r2SCAN molecular dynamics run on (110)-oriented molybdenum with 3.6 × 10¹⁴ nitrogen atoms/cm² added to its bare surface, recoil ejection of MoN from the surface, kick along the outward normal to the group MoN as a whole with ligands that it shared with its neighbours, which has 10 Mo-Mo and 2 N-Mo bonds to the surface and whose Mo lies 1.08 Å below the highest atom, 0.84 nm² cell at 0 K, one trajectory after a recoil of 10.93 eV finished: polar emission angle as the Mo comes clear of the surface = 62 degrees, E_kin,∥(Mo) on clearing the surface = 0.54 eV, total kinetic energy of the slab atoms at the moment the Mo comes clear = 1.67 eV, maximum substrate atom displacement at the moment of Mo escape = 2.77 Å
r2SCAN+rVV10 on rev-vdW-DF2 geometries run on clean AlN(10-10), ordered monolayer of the carboxylic acid C7HF5O2 (R-COOH → RCOO* + H*, R = pentafluorophenyl, H* on a surface anion), 3.24 molecules per nm², 2 per cell (remark: not checked against measurements) finished: average reaction energy per adsorbate (uncoated surface and gas as reference, negative = favourable) = -5.31 eV
HSE06 on r2SCAN geometries run on amorphous In-Ga-Zn-O (In:Ga:Zn = 5:1:6), O atom (bonded to 4 Zn; 2.62 Å from the defect) at interstitial H (charge -1; as H on metal; nearest metals Zn at 1.7 Å, In at 1.9 Å, Zn at 2.2 Å, Zn at 3.3 Å and Zn at 3.3 Å) (remark: such values missed their lab check; a learned potential made the glass; usually not the lowest form at this charge) finished: ¹⁷O quadrupolar coupling constant C_Q = 0.99 MHz
rev-vdW-DF2 run on adsorbed H2 reacting with adsorbed Cl to give adsorbed HCl plus adsorbed H on the Al/Ir-terminated (110) surface of IrAl precovered with 7.8 Cl per nm², 1.02 nm² cell (remark: the layer rearranges into a higher form than its reference, and a lower one may exist) finished: transition-state H–H bond length for the bond being broken = 0.92 Å, H···Cl distance in the TS geometry (bond making) = 1.74 Å, abs(ν_imag) at the TS, rigid slab = 688 cm^-1, q_ads(TS), net Bader charge = -0.38 e, ZPE correction to the forward barrier = 0.02 eV
r2SCAN with spin–orbit coupling run on InPd2 (Pnma, #62) (remark: not checked against measurements) finished: ρ₀λ product along a (constant mean free path approximation) = 22.9 ×10⁻¹⁶ Ω m², b-axis ρ₀λ figure of merit in the constant-mean-free-path approximation = 11.3 ×10⁻¹⁶ Ω m², ρλ along the c axis at constant λ = 10.2 ×10⁻¹⁶ Ω m², (ρ₀λ)_avg, average over transport directions, constant mean free path = 13.0 ×10⁻¹⁶ Ω m²
ωB97M-V//ωB97X-D3(BJ) run on gas-phase dissociation MoCl3(NCMe)⁻ (rearranged) → MoCl3⁻ + MeCN, NCMe: acetonitrile (remark: not checked against measurements; the ion may have a lower form) finished: dissociation energy at 0 K = 0.75 eV
r2SCAN+rVV10 on rescaled r2SCAN geometries run on Ti2N (P42/mnm), B trapped at a vacancy of N, B next to 6 Ti, including the vacancy's formation, B taken from α-rhombohedral B, removed N referred to the pure element (remark: not checked against measurements) finished: heat of solution without zero-point correction = 3.30 eV
r2SCAN run on TaSi2 (P6222), free-standing 2.4 nm thick (0001) film, 11 atomic layers finished: relaxed d_1,2 (top layer = 1) = 2.208 Å, relaxed d_2,3 (top layer = 1) = 2.192 Å, relaxed d_3,4 (top layer = 1) = 2.189 Å
transition-state theory on r2SCAN+rVV10 run on amorphous Al3O3N network, reaction Al-N + H2 → Al-H + H-N of one molecule with one Al-N bond, at one 1.89 Å bond picked as typical, with the attacked Al bonded to 1 O and 3 N, and the leaving N to 4 Al at angles of 82°, 88° and 114° to the bond (remark: not checked against measurements; a learned potential made the glass; other bonds change too; may be several orders of magnitude too high; the search is unsure in glasses with a metal; rough, as the saddle's unstable mode wasn't resolved; the attacked bond doesn't fully break; no tunnelling or back reaction) finished: base-10 logarithm of the unimolecular rate constant in s⁻¹ for reaction of the pre-reactive complex at 25 °C = 1.0, log10 of the reaction rate per bond in s⁻¹ at 25 °C, in equilibrium with the gas at 1 bar = -43.8
r2SCAN+rVV10 on r2SCAN geometries run on bare TiN(100) surface, one impact of a neutral 5 eV O atom, incident along the normal, on a line that passes 1.08 Å from N at the top and 1.12 Å from Ti 0.2 Å below the top, slab at 0 K, at the moment of the greatest force on the projectile (remark: not checked against measurements; one trajectory, not a mean) finished: system potential energy measured from that of the unperturbed target and the free projectile = 1.63 eV
r2SCAN ΔSCF on r2SCAN+rVV10 geometries run on uncovered (111) face of copper, N atom (in a molecule with no bond to the surface; bonded to 3 C) of intact adsorbed NEt3, coverage 1.14 per nm² (remark: not checked against measurements; a charge-transfer final state, so the main line may lie higher) finished: core-level N 1s binding-energy shift (relative to N bonded to 3 C in gaseous NEt3, after adding the adsorbate-free surface's work function) = -0.41 eV, final-state (screening) part of the N 1s shift (relative to N bonded to 3 C in gaseous NEt3, after adding the adsorbate-free surface's work function) = -2.39 eV
r2SCAN on HSE06 geometries run on hexagonal boron nitride, Si incorporated on the B sublattice complexed with a B monovacancy, at the measured lattice, charge -1, spin 1/2, about C1 symmetry, nucleus: Si with 4 N at 1.64 to 1.92 Å, part of the defect, 4.01 Å from the atom with the most spin finished: integrated spin magnetization in the atom's Voronoi volume = 0.002 electrons